Simulation summary

Task: estimate the r²SCAN+rVV10 on a learned potential's paths result for migration of the Ba vacancy in ZrBa₂S₄ (I4/mmm) (ion charge: 2, path: the easiest that leads in all three directions).
Answer: 3D migration barrier 3.43 eV

Task: estimate the DFT (r2SCAN) result for a (100)-oriented NiHfGe surface (Pnma) (terminated by Hf over Ni).
Answer: surface energy σ 2.4 J m-2